{"compound": "Si hopping along Si⁰-Si²⁺-O at a Si(110)/SiO2 interface, model D (entry 25: Si-Si 2.35 Å, Si-O-Si 134°)", "method": "HSE", "formation energy referenced to the atom in crystalline Si [eV]": 2.59, "reaction energy ΔE for the diffusion step [eV]": 0.952, "E_mig [eV]": 1.23}